DFT results

DFT-PBE run on Ag3 Cu2 Ni1 Sn2 in Pmm2, #25, (010) in-plane biaxial strain of -1.5% finished: calculated E_g = 0.00 eV
DFT (LDA) run on Ga4 Se3 Te3 in P2/m, #10 finished: electronic density of states near the Fermi level (within about 0.2 eV) = 0.312 states/eV per atom
PBE+U run on Na6 Ni2 O5 in P42/mnm, #136 finished: E_form = -1.31 eV atom⁻¹
PET-OMat-S (machine-learned potential) run on Ge1 Pt2 Si1 in Pmma, #51 finished: isotropic shear modulus μ (Hill approximation) = 46.96 GPa, Young's modulus (Voigt–Reuss–Hill average) = 128.0 GPa, polycrystalline Poisson's ratio ν (Hill average) = 0.363, aggregate compressional wave velocity V_P = 4.106 km/s, polycrystalline transverse sound velocity = 1.905 km/s, θ_D^el = 254.8 K